1. intermetallic Ag$_{9}$In$_{5}$ (P3m1, no. 156): DFT-PBE (remark: doubtful: it includes the strain energy of another functional's geometry) formation energy per atom 0.09 eV/atom